First-principles data

zinc-blende InP, Sr_In center, charge state -1, free-carrier scattering neglected | HSE06 (partly with r2SCAN force constants) + T-matrix and Boltzmann transport (remark: the same calculation in r2SCAN missed its lab check on dopants that give free carriers; the defect's scattering is probably a little low) | threshold defect concentration (lowering the lattice thermal conductivity at 300 K by 10%) 6.1e+17 cm⁻³ | threshold defect concentration (lowering the lattice thermal conductivity at 300 K by 50%) 2.3e+19 cm⁻³
β-Si3N4 (P63/m), H on N's site, 2c (on the threefold axis) N site, charge -2, H relaxed off the site, like an interstitial beside a vacancy, no free-carrier scattering, averaged over directions | r2SCAN + T-matrix and Boltzmann transport (remark: this method missed its lab check on dopants that give free carriers; the defect's scattering is probably a little low; this method makes the pure crystal's conductivity far too high; a defect's relative effect may be much too large) | threshold defect concentration (lowering the lattice thermal conductivity at 300 K by 10%) 6.7e+18 cm⁻³ | threshold defect concentration (lowering the lattice thermal conductivity at 300 K by 50%) 8.8e+19 cm⁻³
rutile SnO2, As_O center, defect charge +5, off-center As resembling an interstitial next to a vacancy, scattering by free carriers excluded, mean over crystal directions | r2SCAN + T-matrix and Boltzmann transport (remark: this method missed its lab check on dopants that give free carriers; the defect's scattering is probably a little low; its structure depends on the supercell's size) | threshold defect concentration (lowering the lattice thermal conductivity at 300 K by 10%) 4.8e+18 cm⁻³ | threshold defect concentration (lowering the lattice thermal conductivity at 300 K by 50%) 6.4e+19 cm⁻³
3C-SiC, Co_i center, charge state -1, free-carrier scattering neglected | HSE06 (partly with r2SCAN force constants) + T-matrix and Boltzmann transport (remark: the same calculation in r2SCAN missed its lab check on dopants that give free carriers; the defect's scattering is probably a little low; may not be converged in the phonon mesh) | threshold defect concentration (lowering the lattice thermal conductivity at 300 K by 10%) 2.9e+18 cm⁻³ | threshold defect concentration (lowering the lattice thermal conductivity at 300 K by 50%) 6.8e+19 cm⁻³
zinc-blende GaAs, Au_Ga center, neutral defect with 2 unpaired electrons | HSE06 (partly with r2SCAN force constants) + T-matrix and Boltzmann transport (remark: the same calculation in r2SCAN missed its lab check; leaves out scattering by the defect's spin or reorientation; rough, as its electronic state depends on the k-points) | threshold defect concentration (lowering the lattice thermal conductivity at 300 K by 10%) 1.5e+18 cm⁻³ | threshold defect concentration (lowering the lattice thermal conductivity at 300 K by 50%) 4.2e+19 cm⁻³
beta-Ga2O3 (C2/m, #12), Be_Ga center, Ga lattice site with tetrahedral coordination, defect charge +1, mean over crystal directions, ignoring scattering by mobile carriers | PBEsol (partly with r2SCAN force constants) + T-matrix and Boltzmann transport (remark: the same calculation in r2SCAN missed its lab check on dopants that give free carriers; the defect's scattering is probably a little low) | threshold defect concentration (lowering the lattice thermal conductivity at 300 K by 10%) 3.1e+19 cm⁻³ | threshold defect concentration (lowering the lattice thermal conductivity at 300 K by 50%) 4.9e+20 cm⁻³
BN (F-43m, #216), Cr_i center, charge-neutral | PBEsol (partly with r2SCAN force constants) + T-matrix and Boltzmann transport (remark: the same calculation in r2SCAN missed its lab check; may not be converged in the phonon mesh; from a small supercell, whose images affect the defect strongly; rough, as a distortion around the defect is nearly unstable) | threshold defect concentration (lowering the lattice thermal conductivity at 300 K by 10%) 1.5e+18 cm⁻³ | threshold defect concentration (lowering the lattice thermal conductivity at 300 K by 50%) 1.9e+19 cm⁻³
zinc-blende BP, W_B center, uncharged, spin magnetic moment 1 μ_B | HSE06 (partly with r2SCAN force constants) + T-matrix and Boltzmann transport (remark: the same calculation in r2SCAN missed its lab check; leaves out scattering by the defect's spin or reorientation; rough, as its electronic state depends on the k-points; the force constants are rough) | threshold defect concentration (lowering the lattice thermal conductivity at 300 K by 10%) 8.7e+17 cm⁻³ | threshold defect concentration (lowering the lattice thermal conductivity at 300 K by 50%) 1.6e+19 cm⁻³
wurtzite AlN (P63mc), C on N's site, charge +5, C relaxed off the site, like an interstitial beside a vacancy, no free-carrier scattering, averaged over directions | PBEsol (partly with r2SCAN force constants) + T-matrix and Boltzmann transport (remark: the same calculation in r2SCAN missed its lab check on dopants that give free carriers; the defect's scattering is probably a little low) | threshold defect concentration (lowering the lattice thermal conductivity at 300 K by 10%) 1.9e+18 cm⁻³ | threshold defect concentration (lowering the lattice thermal conductivity at 300 K by 50%) 2.5e+19 cm⁻³
zinc indium gallium oxide ZnInGaO4 (R3m, #160), P_O center, ordered cell, site: O (nearest neighbors 3 Ga, 1 Zn), charge state: +1, P off-site after relaxation, carrier scattering excluded, directional avg. | PBEsol (partly with r2SCAN force constants) + T-matrix and Boltzmann transport (remark: the same calculation in r2SCAN missed its lab check on dopants that give free carriers; the defect's scattering is probably a little low; the real, disordered material conducts heat much less well) | threshold defect concentration (lowering the lattice thermal conductivity at 300 K by 50%) 4.8e+20 cm⁻³
zinc-blende GaP (F-43m, #216), Cl_P center, neutral, Cl relaxed off-center | r2SCAN + T-matrix and Boltzmann transport (remark: this method missed its lab check; rough, as an atom is too loosely held to be harmonic) | threshold defect concentration (lowering the lattice thermal conductivity at 300 K by 10%) 5.5e+17 cm⁻³ | threshold defect concentration (lowering the lattice thermal conductivity at 300 K by 50%) 1.2e+19 cm⁻³
wurtzite ZnO, Co_Zn center, neutral defect with 3 unpaired electrons, directionally averaged | PBEsol (partly with r2SCAN force constants) + T-matrix and Boltzmann transport (remark: the same calculation in r2SCAN missed its lab check; leaves out scattering by the defect's spin or reorientation; the change in the bonds probably reaches beyond the atoms calculated; sensitive to a small gap between the defect's levels) | threshold defect concentration (lowering the lattice thermal conductivity at 300 K by 10%) 3.8e+20 cm⁻³
baddeleyite (ZrO2), C_O center, defect of charge -2 on a 3-coordinated O site, orientation average, excluding phonon scattering by free carriers | r2SCAN + T-matrix and Boltzmann transport (remark: this method missed its lab check on dopants that give free carriers; the defect's scattering is probably a little low; the host's anharmonic force constants fit less well than usual) | threshold defect concentration (lowering the lattice thermal conductivity at 300 K by 10%) 8.2e+19 cm⁻³
cubic ZnTe, As_Te center, charge state -1, free-carrier scattering neglected | PBEsol (partly with r2SCAN force constants) + T-matrix and Boltzmann transport (remark: the same calculation in r2SCAN missed its lab check on dopants that give free carriers; the defect's scattering is probably a little low) | threshold defect concentration (lowering the lattice thermal conductivity at 300 K by 10%) 9.5e+19 cm⁻³
wurtzite InN (P63mc), Y on In's site, neutral, averaged over directions | r2SCAN + T-matrix and Boltzmann transport (remark: this method missed its lab check) | threshold defect concentration (lowering the lattice thermal conductivity at 300 K by 10%) 2.6e+19 cm⁻³ | threshold defect concentration (lowering the lattice thermal conductivity at 300 K by 50%) 3.8e+20 cm⁻³
sphalerite ZnSe, As_Se center, charge state -1, free-carrier scattering neglected | HSE06 (partly with r2SCAN force constants) + T-matrix and Boltzmann transport (remark: the same calculation in r2SCAN missed its lab check on dopants that give free carriers; the defect's scattering is probably a little low; the change in the bonds probably reaches beyond the atoms calculated) | threshold defect concentration (lowering the lattice thermal conductivity at 300 K by 10%) 1.9e+20 cm⁻³